First-principles data

formula; case; theory; remark; oxygen-17 quadrupolar coupling C_Q [MHz]
amorphous InGaZnO₄ quenched at 270 K/ps; "O atom (bonded to 2 In and 1 Zn; to 3 In and 1 Zn without the defect; 3.87 Å from the defect) at interstitial H (charge -1; as a hydroxyl; nearest metals Ga at 2.5 Å, Ga at 2.6 Å, Zn at 2.6 Å, In at 2.7 Å and Ga at 2.8 Å)"; LAK on r2SCAN geometries; "such values missed their lab check; a learned potential made the glass; it may ionize in a larger cell; metals trap two of the electrons, and in HSE06 such forms are almost never as stable as charge +1; includes a lasting rearrangement of the glass"; 4.03